DFT results

Formula & Symmetry & Theory & Remark & ΔE_f [eV per atom] \\
\hline
AuAlO2 & P4/mmm, tetragonal & r²SCAN & doubtful: it includes the strain energy of another functional's geometry & -1.21 \\
KAlCrO4 & Imm2, orthorhombic & PBE+U & - & -2.50 \\
PtSn4 & Ccce, orthorhombic & PBEsol & - & -0.35 \\
Ga2SeS & Pmn21 & PBEsol & - & -0.52 \\